DFT results

one F atom on free-standing monolayer h-BN with a 21.8° tilt grain boundary of pentagons and heptagons containing N–N bonds, the relaxed defect's two sides differ, and one is called the upper, at the transition state for passing through / r2SCAN+rVV10 (remark: bonds of the sheet break open) / harmonic wavenumber of the guest with the sheet held still (highest mode): 942 cm-1 / harmonic wavenumber of the guest with the sheet held still (2nd highest mode): 415 cm-1 / harmonic wavenumber of the guest with the sheet held still (3rd highest mode, negative if imaginary): -201 cm-1
one B atom on free-standing monolayer 1H-WS2 with one S vacancy in the upper face, where it lands from above / r2SCAN+rVV10 / harmonic wavenumber of the guest with the sheet held still (highest mode): 590 cm-1 / harmonic wavenumber of the guest with the sheet held still (2nd highest mode): 525 cm-1 / harmonic wavenumber of the guest with the sheet held still (3rd highest mode): 494 cm-1
lone Br atom on free-standing monolayer h-BN with a four-atom defect hole consisting of one B site and its three neighbouring sites, at the transition state for passing through / r2SCAN+rVV10 (remark: bonds of the sheet break open) / harmonic wavenumber of the guest with the sheet held still (highest mode): 321 cm-1 / harmonic wavenumber of the guest with the sheet held still (2nd highest mode): 257 cm-1
one Se atom on free-standing monolayer h-BN with a 21.8° tilt grain boundary of pentagons and heptagons containing B–B bonds, the relaxed defect's two sides differ, and one is called the upper, where it lands from above / r2SCAN+rVV10 / harmonic wavenumber of the guest with the sheet held still (highest mode): 266 cm-1 / harmonic wavenumber of the guest with the sheet held still (2nd highest mode): 184 cm-1 / harmonic wavenumber of the guest with the sheet held still (3rd highest mode): 124 cm-1
one carbon atom on suspended defect-free graphene, at the transition state for passing through / r2SCAN+rVV10 (remark: bonds of the sheet break open; changing places with one of the sheet's atoms may be far easier; changing places with one of the sheet's atoms is probably far easier) / harmonic wavenumber of the guest with the sheet held still (highest mode): 1586 cm-1 / harmonic wavenumber of the guest with the sheet held still (2nd highest mode): 537 cm-1 / harmonic wavenumber of the guest with the sheet held still (3rd highest mode): 253 cm-1